First-principles data

LaMnAl3 in R-3m, #166 was studied in AM05, where its near-Fermi-level density of states (DOS, window half-width ≈ 0.4 eV) equals 0.384 states/eV per atom.
Within mBEEF, cadmium metagermanate (001) in C2/c, #15 (d_slab = 7.9 Å) is found to have a calculated smallest valence-to-conduction band gap at the same k-point of 1.493 eV.